RbGaSbH in No. 156, (112̄0)-oriented surface, slab thickness = 10.9 Å
functional: r2SCAN+D4
VBM depth below vacuum: 4.1 eV

IrCoPt in No. 107, nickel substituting for iridium (Ni_Ir), 1 out of 18
functional: r²SCAN
substitutional energy: -0.2 eV

TiTaMo₄ in No. 65, (100)-oriented surface, slab thickness = 6.7 Å
functional: r²SCAN
electron work function: 4.6 eV

Zr2TaSe6 in P-1, As substituting for Se (next to 2 Ta and 1 Zr), 1 in 24
functional: r²SCAN
remark: doubtful: it includes the strain energy of another functional's geometry
substitutional energy: 1.2 eV

LaTi2Rh2 in I4/mmm
functional: r²SCAN
density of states within about 0.4 eV of the Fermi energy: 0.885 states/eV per atom

YScN2 in Cmmm, C substituting for N (site 4 of 4), 1 in 24
functional: r²SCAN
lattice parameter a: 4.727 angstrom
unit-cell parameter b: 14.10 angstrom
lattice parameter c: 4.732 angstrom
avg. dopant–NN distance (6 neighbors): 2.379 angstrom
ΔV_atom/V_atom: 0.470 %

K3H2F in P-3m1
functional: GGA-PBEsol
G_H: 13.17 GPa
polycrystalline Young's modulus (Hill): 32.25 GPa
C11: 36.59 GPa
C12: 10.09 GPa
C13: 11.84 GPa
C33: 34.62 GPa

Pt2Si in P31m, Cr substituting for Si (site 1 of 2), 1 in 9
functional: MS-B86bl
substitutional energy: 2.5 eV

Sr₂Cu₄GeAs₃ in No. 21
functional: GAM
density of states within about 0.4 eV of the Fermi energy: 0.321 states/eV per atom

Hf2N in Pnnm, (010) surface, 13.6 Å film
functional: r2SCAN+D3(BJ)+SOC
density of states within about 0.2 eV of the Fermi energy: 0.583 states/eV per atom

Mg4Ir2GeSi in P-6m2, (11-20) surface, 6.3 Å film
functional: GGA-PBEsol
remark: doubtful
density of states within about 0.2 eV of the Fermi energy: 0.503 states/eV per atom

Sn₃SiGe₄ in No. 8, neutral tin vacancy defect (Vac_Sn) (site 1 of 6), 48 atoms per supercell
functional: r2SCAN+SOC
remark: doubtful: a label or description may not fit the structure that was computed
density of states within about 0.4 eV of the Fermi energy: 0.135 states/eV per atom